Calculated properties

compound; case; method; remark; segregation-induced change in GB specific resistance [fΩ m²]; resistance–area product (RA) [fΩ m²]; mean probability of electron backscattering at the interface [%]; specific Landauer conductance (per unit area) [×10¹⁵ S/m²]
interstitial F at the Σ3 (112)[1-10] symmetric tilt grain boundary in CsCl-type RuAl; 4.59 solute atoms per nm²; PBEsol + Landauer transport; "the same calculation in r2SCAN missed its lab check on pure metals' clean boundaries; may not be converged"; 0.823; 1.45; 66.4; 0.4595